Computed values

Task: estimate the DFT-r2SCAN result for Ba2RhZn [P21/m].
Answer: Im ε_inter at ħω = 0.5 eV 36, Im ε_inter at ħω = 0.75 eV 21, Im ε_inter at ħω = 1 eV 21, Im ε_inter at ħω = 1.25 eV 20, Im ε_inter at ħω = 1.5 eV 15 and Im ε_inter at ħω = 2 eV 14

Task: estimate the r2SCAN+rVV10 result for La4NSe2S [P2/m, monoclinic].
Answer: K_0 86 GPa

Q: What does DFT-r2SCAN give for Mg3HfZr3 [P63/m, hexagonal]?
A: The free-carrier plasma energy without interband screening is 2.02 eV, the minimum unscreened plasma energy over polarizations is 1.68 eV, the first (lowest) plasmon energy is 14.07 eV, the solar absorptance of an opaque sample is 40 %, the light transmittance τ_v of a 10 nm layer is 19 % and the width of the hyperbolic region is 0.00 eV.

Q: What does DFT-r2SCAN give for Ba2HfF8 [Pnma]?
A: The electric field gradient (EFG) V_zz at hafnium nuclei is 11.5 ×10²¹ V/m², the EFG asymmetry parameter η at the Hf site is 0.73, the Hf quadrupolar coupling constant C_Q (absolute value) is 937 MHz and the highest pure quadrupole resonance frequency of hafnium is 189 MHz.

Q: What does DFT-r2SCAN give for Na2Ga2GeS6 [Fdd2, orthorhombic]?
A: The hole effective mass along a is 1.3 m_e, the effective mass of holes in the c direction is 2.2 m_e and the m*_h,b is 3.5 m_e.

Q: What does DFT-r2SCAN give for Co2Te3 [R-3c, rhombohedral]?
A: The electric field gradient (EFG) V_zz at cobalt nuclei is 2.26 ×10²¹ V/m², the EFG asymmetry parameter η at the Co site is 0.00, the Co quadrupolar coupling constant C_Q (absolute value) is 23.0 MHz, the highest pure quadrupole resonance frequency of cobalt is 4.93 MHz, the electric field gradient (EFG) V_zz at tellurium nuclei is -17.5 ×10²¹ V/m² and the EFG asymmetry parameter η at the Te site is 0.80.

Task: estimate the DFT-r2SCAN result for TiNb3Ga4 [Pmn21, orthorhombic].
Answer: product of resistivity and electron mean free path along the least favourable axis 25.6 ×10⁻¹⁶ Ω m²

Q: What does r2SCAN+rVV10 give for K2Pb2SeS2 [C2/m, monoclinic]?
A: The V/N is 32.1 Å³ per atom.

Task: estimate the DFT-r2SCAN result for ScPdCuGa [F-43m].
Answer: Bader partial charge averaged over Sc sites 1.58 e, Bader partial charge averaged over Pd sites -1.10 e, Bader partial charge averaged over Cu sites -0.45 e and Bader partial charge averaged over Ga sites -0.03 e

Task: estimate the r2SCAN+rVV10 result for EuZnCl4 [I41/a, tetragonal].
Answer: mean atoms-in-molecules (AIM) basin volume for Eu 19.7 Å³, mean atoms-in-molecules (AIM) basin volume for Zn 11.7 Å³ and mean atoms-in-molecules (AIM) basin volume for Cl 28.8 Å³

Q: What does DFT-r2SCAN give for YTaIr2Al [I-4m2, tetragonal] (remark: elastically unstable)?
A: The elastic modulus c11 is 160 GPa, the elastic modulus c12 is 184 GPa, the elastic modulus c13 is 150 GPa, the elastic modulus c33 is 250 GPa, the elastic modulus c44 is 28.1 GPa and the elastic modulus c66 is 54.6 GPa.

Task: estimate the DFT-r2SCAN result for BaCu2CrS4 [I222, orthorhombic].
Answer: effective electron mass in the b direction 8.5 m_e, electron effective mass along the a axis 15 m_e and electron effective mass along c 25 m_e